Relaxed structures from a DFT study of amorphous Ru36Al54N10; melt-quenched

They can include metastable forms, forms that only their symmetry keeps from distorting, and reference structures, such as a clean host or a free molecule. Many lattices were held, and may come from another functional. Learned potentials proposed many of the starting structures, and made any amorphous part.

A cell of the glass (76 Al, 14 N and 50 Ru atoms), relaxed in PBEsol with its volume free:
140
Lattice="12.4286 0 0 0 12.4286 0 0 0 12.4286" pbc="T T T"
N 1.07 5.58 0.018
Ru 6.015 11.739 0.099
Al 1.274 3.632 0.19
Al 8.794 0.299 0.425
Al 3.187 0.248 0.538
Al 8.29 7.544 0.606
Al 10.696 8.408 0.561
Ru 8.671 3.087 0.696
Ru 0.598 9.216 0.676
Ru 3.449 10.11 0.685
Al 5.762 6.366 0.803
N 3.905 6.179 1.221
Ru 6.261 8.875 1.236
Al 0.26 6.331 1.508
N 4.497 3.264 1.632
Al 0.83 11.593 1.578
Ru 10.599 1.352 1.664
Al 11.114 3.929 1.669
Ru 0.733 1.771 1.78
Al 3.995 7.972 1.834
Al 6.346 3.172 2.017
Ru 10.244 6.428 2.017
Al 7.55 10.92 2.042
Al 10.569 10.935 2.22
Ru 7.443 1.046 2.34
Al 8.248 5.116 2.267
N 6.365 5.384 2.291
Al 4.283 4.883 2.549
Ru 9.017 8.902 2.488
Al 3.067 2.486 2.609
Al 4.875 10.69 2.587
Al 2.088 9.507 2.722
Al 11.867 8.543 2.802
Ru 1.017 4.173 2.97
Ru 2.764 12.299 3.016
Al 6.783 7.147 3.239
Al 5.145 0.824 3.298
N 8.684 6.974 3.335
Ru 9.103 3.195 3.432
N 3.07 8.022 3.435
Ru 11.898 0.08 3.689
Al 2.221 6.391 3.696
Ru 11.578 2.557 3.834
Al 9.378 0.752 3.901
Ru 6.715 9.428 4.109
Ru 6.275 4.542 4.237
Al 10.759 5.012 4.247
Al 8.962 10.461 4.312
Ru 12.427 6.76 4.366
Al 1.406 1.613 4.51
N 4.898 10.075 4.522
Ru 7.118 12.013 4.578
Al 7.117 2.261 4.68
Ru 3.046 4.203 4.706
Al 9.667 7.73 4.78
Ru 11.224 9.742 4.787
Al 1.193 11.042 4.826
Al 3.789 8.603 5.047
Ru 3.733 1.697 5.225
Al 3.874 11.573 5.19
Ru 0.529 4.123 5.439
Al 8.309 5.014 5.396
Al 4.661 5.847 5.476
N 9.888 6.089 5.751
Al 10.519 11.908 5.847
Al 9.962 2.782 5.896
Al 0.766 8.613 5.923
Al 6.643 7.675 6.043
Ru 5.852 0.772 6.354
Ru 12.21 1.349 6.432
Al 5.271 3.375 6.405
Al 2.079 6.167 6.439
Ru 8.365 9.438 6.419
Ru 8.449 0.942 6.465
Ru 5.607 10.063 6.476
Al 11.699 6.173 6.663
Ru 2.742 9.977 6.908
Al 2.085 0.372 7.029
Al 2.113 3.142 7.096
Ru 0.191 10.926 7.118
Ru 4.381 7.493 7.154
Ru 6.601 5.441 7.251
Al 10.676 9.37 7.255
Al 11.779 3.63 7.511
Al 9.081 7.385 7.541
N 11.321 12.355 7.542
Ru 9.58 4.888 7.556
Al 7.337 11.388 7.578
Al 7.908 3.186 7.71
N 11.154 7.592 7.76
Ru 3.856 4.881 7.876
Al 4.35 11.82 7.894
Ru 3.984 1.863 8.208
Al 9.616 12.324 8.44
Ru 0.942 5.12 8.509
Ru 0.524 8.318 8.516
Ru 6.829 8.306 8.602
Ru 10.231 2.203 8.723
Al 4.348 9.273 8.679
Ru 7.007 1.221 8.832
Ru 0.039 0.364 9.094
Al 2.62 6.905 9.118
Al 1.684 10.533 9.081
Al 5.64 3.51 9.238
Al 8.015 5.848 9.297
Al 5.308 6.375 9.296
Ru 8.869 10.172 9.274
Ru 10.912 6.665 9.532
Al 11.42 10.459 9.482
Ru 5.917 10.873 9.528
Al 2.79 3.777 9.744
Al 2.357 0.838 9.771
Al 0.18 2.802 9.766
Al 10.306 4.326 9.832
Al 5.075 0.799 10.237
Al 9.216 8.118 10.528
Al 7.786 12.027 10.641
Al 8.795 2.127 10.691
Ru 10.3 0.038 10.841
Al 0.101 5.327 10.872
N 3.292 7.209 10.903
Al 12.266 8.156 10.899
Al 3.95 10.913 10.907
N 5.829 3.505 11.134
Ru 6.888 6.972 11.182
Al 7.012 9.492 11.159
Al 2.247 8.774 11.351
Ru 1.537 11.422 11.365
N 2.915 3.893 11.613
Al 4.757 8.29 11.554
Al 7.213 4.582 11.726
Al 0.103 0.944 11.828
Ru 11.073 2.914 11.762
Ru 6.774 1.791 12.049
N 4.693 1.058 12.072
Al 2.895 5.787 12.114
Al 11.459 10.783 12.114
Al 4.396 2.987 12.227
Al 9.99 5.475 12.169
Ru 8.987 10.223 12.377

A cell of the glass (76 Al, 14 N and 50 Ru atoms), relaxed in PBEsol with its volume free:
140
Lattice="12.4239 0 0 0 12.4239 0 0 0 12.4239" pbc="T T T"
Ru 2.754 6.983 0.036
Ru 12.122 0.768 0.242
Ru 11.943 3.688 0.155
Al 5.018 8.173 0.231
Al 11.719 10.73 0.206
Ru 7.798 0.97 0.264
Al 0.468 8.137 0.25
Al 5.487 1.363 0.366
Al 7.518 8.317 0.551
Ru 6.376 10.549 0.564
Al 1.75 2.332 0.681
Al 7.466 3.46 0.823
Al 4.128 3.773 0.83
Ru 6.424 5.806 0.897
Ru 9.569 9.713 0.937
Al 11.398 6.069 1.113
Al 1.507 5.113 1.345
Al 3.914 11.539 1.339
Al 9.782 4.208 1.887
Ru 8.936 6.771 1.927
Al 8.372 11.56 1.914
Ru 3.502 8.934 2.007
Al 11.608 2.254 2.151
Al 3.812 6.463 2.201
Al 1.367 0.307 2.333
Ru 3.707 1.644 2.3
Al 11.124 12.128 2.311
Ru 0.956 7.3 2.401
Ru 6.128 0.061 2.521
Al 11.131 8.547 2.477
N 8.302 3.238 2.601
Ru 5.222 4.521 2.885
Ru 6.175 7.478 2.917
Al 1.418 9.91 2.898
Al 5.63 9.983 3.005
Ru 9.106 1.264 3.079
Al 6.63 2.401 3.133
Al 1.822 3.048 3.138
Ru 12.148 4.512 3.115
Al 8.238 8.952 3.174
Al 7.578 4.944 3.49
Ru 9.986 10.654 3.816
Ru 3.657 11.379 3.774
Al 10.22 5.893 3.862
Ru 2.419 5.258 4.046
Al 2.398 7.794 4.285
Ru 0.091 1.773 4.403
Al 10.481 3.155 4.517
Ru 0.47 11.63 4.508
Al 7.763 11.898 4.52
Al 2.625 0.957 4.558
Al 5.295 0.841 4.74
Al 3.902 3.319 4.726
Al 4.786 6.184 4.74
Al 0.275 6.41 4.72
Ru 0.012 8.883 4.746
Ru 8.246 6.93 4.891
Al 10.511 0.389 4.981
Al 10.058 8.473 5.026
Ru 4.342 8.901 4.972
Al 0.804 3.833 5.438
Al 8.367 1.976 5.584
Ru 6.215 3.183 5.557
Al 2.215 10.288 5.567
Al 6.473 8.234 5.709
Ru 8.875 4.471 5.841
Al 5.377 10.929 6.022
Al 11.072 10.586 6.124
Ru 8.187 9.976 6.166
Ru 10.779 6.296 6.269
Al 1.282 1.041 6.55
Al 2.657 5.586 6.491
Al 6.857 5.487 6.551
Ru 3.893 1.595 6.776
Ru 6.756 0.45 6.896
Al 2.982 8.318 7.066
Al 12.278 8.256 7.121
Ru 4.871 6.661 7.223
N 0.917 4.029 7.292
N 10.123 4.646 7.283
Ru 11.41 0.419 7.353
Al 4.679 3.896 7.363
Al 9.221 7.896 7.394
N 2.068 9.929 7.414
Al 9.081 12.06 7.433
Ru 9.781 2.773 7.773
Al 0.168 5.631 7.817
N 1.829 6.767 7.777
Ru 5.412 9.161 7.806
Al 0.707 11.149 7.848
Al 7.288 3.042 7.899
Al 12.215 2.692 8.11
N 5.409 0.971 8.229
Al 2.367 3.201 8.264
Ru 8.805 5.456 8.479
Ru 10.672 9.869 8.527
Al 6.825 7.351 8.567
Ru 7.861 10.104 8.659
Ru 5.573 11.465 8.88
Ru 1.446 1.002 8.972
Al 3.13 10.408 8.961
Ru 6.026 4.969 9.072
Ru 3.364 5.499 9.097
N 12.39 8.358 9.054
Al 3.819 0.811 9.251
N 11.822 5.48 9.483
Al 1.654 7.571 9.482
N 1.47 11.292 9.625
Al 10.998 11.94 9.705
Al 11.077 7.178 9.775
Ru 8.791 7.964 9.822
Al 8.83 1.386 9.87
Ru 6.37 1.589 9.919
Al 4.423 7.857 9.903
Al 10.548 4.166 10.049
N 2.803 8.89 10.116
Al 0.308 9.88 10.086
Ru 11.209 1.801 10.217
Al 4.608 3.441 10.454
Al 7.659 3.775 10.499
Ru 6.435 9.177 10.549
N 2.09 6.137 10.632
Al 1.004 2.622 10.71
Al 9.451 10.058 10.841
Al 7.341 11.714 10.792
Al 7.261 6.397 10.958
Al 0.262 5.548 11.131
Al 4.807 11.37 11.188
Al 1.51 12.197 11.324
Ru 3.413 1.538 11.544
Ru 2.484 4.386 11.515
Ru 4.882 5.775 11.503
N 11.703 7.102 11.698
N 0.686 9.785 11.868
Ru 9.764 12.235 11.903
Al 2.59 9.573 11.957
N 3.129 11.459 12.016
Ru 9.091 5.024 12.081
Al 9.895 7.607 12.079
Al 9.826 2.476 12.203

A cell of the glass (76 Al, 14 N and 50 Ru atoms), relaxed in PBEsol with its volume free:
140
Lattice="12.4225 0 0 0 12.4225 0 0 0 12.4225" pbc="T T T"
Al 4.773 2.115 0.078
Ru 11.873 8.351 0.131
Ru 8.704 11.933 0.237
Al 1.903 5.973 0.3
Al 0.825 3.015 0.375
Al 9.57 7.398 0.643
N 4.718 11.761 0.558
Al 1.052 0.188 0.739
Al 9.502 4.664 0.682
N 8.298 6.067 0.661
Ru 8.994 2.227 0.758
N 5.398 3.812 0.944
Al 3.53 8.663 1.039
Al 10.073 10.026 1.015
Ru 3.065 3.749 1.052
Al 10.944 0.397 1.325
Ru 6.223 0.518 1.432
Ru 11.923 5.683 1.406
Ru 5.98 8.461 1.427
Al 4.815 5.631 1.462
Ru 3.473 0.571 1.621
N 0.008 1.698 1.612
Al 7.366 10.618 1.929
Al 6.747 2.931 1.958
Al 11.076 3.043 1.954
Ru 12.373 10.597 2.001
Al 0.961 8.166 2.119
Ru 4.672 10.646 2.201
Al 7.59 5.638 2.305
Al 8.383 0.796 2.623
Ru 2.81 6.692 2.561
Ru 10.848 8.082 2.602
Al 1.528 4.564 2.802
Al 4.188 2.553 2.946
Al 1.37 1.578 2.956
Al 2.265 11.237 3.015
Ru 8.776 3.647 3.124
Al 8.281 8.143 3.189
Al 10.148 5.787 3.338
Ru 5.863 6.848 3.422
Al 3.948 8.623 3.762
Al 10.903 11.622 3.819
Al 5.637 12.186 3.828
N 1.018 3.171 3.942
Ru 6.41 9.611 3.947
Ru 0.17 6.501 3.999
N 9.131 12.274 4.033
Al 12.31 9.38 4.199
Ru 6.145 2.06 4.441
Al 11.82 4.038 4.449
Al 6.501 4.524 4.359
Ru 10.525 1.714 4.451
Al 8.607 10.546 4.633
Ru 3.179 1.062 4.682
Al 3.895 5.906 4.66
Ru 0.629 11.985 4.832
Ru 8.273 6.136 5.031
Ru 3.977 10.805 5.025
Al 10.108 8.036 5.136
Al 8.202 0.931 5.3
Ru 2.064 7.638 5.304
Al 0.715 1.976 5.482
Al 9.172 3.517 5.525
Ru 1.994 4.279 5.606
Al 4.384 3.5 5.664
Al 6.328 7.763 5.656
N 11.573 6.934 5.781
Al 1.791 10.038 5.755
Ru 10.891 10.302 6.138
Al 6.208 10.607 6.234
Al 4.757 0.469 6.377
Al 10.319 5.663 6.39
Al 11.267 0.516 6.497
Ru 8.237 9.079 6.566
Al 6.755 3.047 6.733
Ru 5.709 5.545 6.693
Al 0.535 5.998 6.71
Al 3.905 8.931 6.723
Ru 11.404 3.413 6.82
Ru 12.329 8.492 6.829
Al 2.787 2.127 6.971
Ru 2.478 12.079 7.057
Al 3.244 6.307 7.157
Ru 6.874 0.409 7.357
Ru 9.299 1.578 7.379
Al 9.079 11.444 7.447
Al 7.932 6.72 7.515
Al 0.281 11.149 7.616
Al 1.143 3.72 7.878
Ru 8.81 4.363 7.859
Ru 0.672 1.302 8.185
Al 10.075 8.745 8.225
Ru 1.838 9.216 8.176
Ru 4.421 10.955 8.166
Ru 3.59 4.159 8.29
Al 5.67 7.828 8.393
Al 7.02 10.432 8.681
Al 11.357 4.982 8.889
Al 7.625 2.311 9.003
Al 6.33 4.779 8.993
Ru 12.254 7.375 9.041
Al 10.76 2.457 9.132
Ru 10.959 12.179 9.105
Al 3.162 1.006 9.258
Ru 7.922 8.375 9.543
Al 5.716 0.149 9.575
Al 1.666 5.767 9.598
Ru 8.277 0.052 9.674
Ru 1.603 11.443 9.703
Al 9.015 6.025 9.803
N 4.522 7.925 9.896
Al 12.187 9.748 9.919
Ru 5.305 2.498 10.027
N 4.676 4.631 10.127
Ru 0.77 3.409 10.229
Al 2.72 8.427 10.374
N 5.165 10.897 10.393
N 7.372 5.298 10.559
Al 9.386 10.49 10.58
Al 0.265 0.949 10.667
Ru 10.272 8.129 10.724
Al 5.734 9.07 10.712
Ru 8.489 3.552 10.835
Al 3.134 3.694 10.907
Al 4.314 6.36 10.851
N 2.485 6.621 11.071
Al 10.074 1.035 11.234
Al 11.653 6.011 11.324
Al 3.595 11.321 11.435
Ru 11.049 3.547 11.499
Ru 2.541 1.391 11.571
Al 7.211 1.474 11.596
Al 6.06 4.428 11.692
Al 7.214 6.811 11.751
Ru 11.569 11.355 11.752
N 2.941 9.548 11.897
Al 6.415 11.29 11.867
Ru 7.782 9.192 12.209
N 5.496 6.312 12.265
Al 1.195 10.03 12.293
